DFT results

| compound | symmetry | system | expt. | functional | ionization potential (IP) [eV] |
|---|---|---|---|---|---|
| Sc2(CN2)3 | R-3c | (01-12) surface | - | r2SCAN meta-GGA | 6.62 |
| Ca2MgMn2O2N2 | I4/mmm | (100) surface | - | r2SCAN meta-GGA | 2.80 |
| LiBa3RuIrO9 | P63mc, No. 186 | (10-10) surface plane | - | r2SCAN meta-GGA | 3.67 |
| B2 CsAu | - | (110) surface plane | CsAu (Pm-3m): ionisation energy = 4 eV (photoemission threshold) | r2SCAN meta-GGA | 3.84 |